Computed values

Task: estimate the PBE result for a (10-10) slab of ScInGa$_{2}$O$_{6}$ (scandium indium gallium oxide) (P-3m1) (11.5 Å film).
Answer: ionization energy 6.41 eV

Q: What does HSE06@PBE give for a (100) slab of ordered Hf$_{0.5}$Zr$_{0.5}$O$_{2}$ (Pmmn) (3.6 Å film)?
A: The electron affinity is 1.88 eV.

Task: estimate the PET-OMAD-S (machine-learned potential) result for Sc$_{4}$MgZnS$_{8}$ (scandium magnesium zinc sulfide) (F-43m).
Answer: formation energy -1.74 eV/atom

In experiments on PbBi2Te4 (trigonal, R-3m), the density is 7.93 g/cm³ (X-ray density).
Task: estimate the rev-vdW-DF2 result for PbBi2Te4 (R3m).
Answer: lattice constant a 4.469 Å, lattice constant c 42.37 Å, density 7.720 g/cm³, mean distance to the nearest neighbour 3.107 Å and mean spacing of the layers 14.12 Å

Q: What does PET-OMat-S (machine-learned potential) give for the Ti-Rh-Co compound Ti$_{2}$Rh$_{3}$Co$_{3}$ (P-4m2)?
A: The elastic constant C44 is 136.2 GPa and the Poisson's ratio (Hill average) is 0.279.

Q: What does MACE-MPA-0 (machine-learned potential) give for the Fe-Co compound Fe$_{3}$Co (Cmmm)?
A: The formation energy is -0.02 eV/atom.

Q: What does HSE06 give for Bi substituting for Te in wurtzite ZnTe (P63mc) (1 in 18) (remark: doubtful)?
A: The net spin moment of the cell is 1 μB.

Experiment gives undoped CaF2 (Fm-3m) a band gap of 12.0 eV (approximate value).
Q: What does PBEsol give for a neutral Ca vacancy in CaF2 (Fm-3m) (48-atom cell)?
A: The theoretical widest gap near the Fermi level is 7.199 eV and the theoretical gap between filled and empty levels is 0.000 eV.

Task: estimate the RPBE result for a (001) slab of MnGe (manganese germanide) (P2$_{1}$3) (6.9 Å film).
Answer: density of states within about 0.2 eV of the Fermi level 0.686 states/eV per atom, spin polarisation near the Fermi level -4.46 % and largest spin moment on one atom 2.796 μB

Q: What does PET-OMAD-S (machine-learned potential) give for Ga$_{3}$Al$_{2}$As$_{2}$P$_{3}$ (Cm)?
A: The formation energy is -0.41 eV/atom.

Task: estimate the PBEsol result for a (10-10) slab of hexagonal Li$_{3}$P (10.9 Å film).
Answer: mean distance to the nearest neighbour 2.359 Å, distance between the film's outermost nuclei 9.544 Å and shortest distance between two atoms 2.241 Å

Q: What does LDA give for FeCoB2 (Pmn21) (remark: doubtful: it includes the strain energy of another functional's geometry)?
A: The formation energy is -0.52 eV/atom.

Task: estimate the PBE+D3 result for the In$_\text{Cd}$ defect in chalcopyrite CdGeP$_{2}$ (1 in 8) (remark: doubtful: it includes the strain energy of another functional's geometry).
Answer: substitution energy 0.64 eV

Q: What does PET-MAD-S 1.6 (machine-learned potential) give for KNa$_{2}$Au$_{3}$Sb$_{2}$ (potassium sodium gold antimonide) (R3m)?
A: The volume is 27.9 Å³/atom.

Task: estimate the PBEsol result for MgCuAl4O8 (F-43m) (remark: doubtful: the average over energy may be far from the value at the Fermi level itself, and can even change the other way).
Answer: density of states within about 0.4 eV of the Fermi level 0.239 states/eV per atom

Q: What does PBE+D4 give for the As$_\text{Al}^{×}$ defect (site 4 of 4) in Ga$_{2}$Al$_{4}$PAs$_{5}$ (Cm) (36-atom cell)?
A: The theoretical widest gap near the Fermi level is 0.262 eV and the theoretical gap between filled and empty levels is 0.262 eV.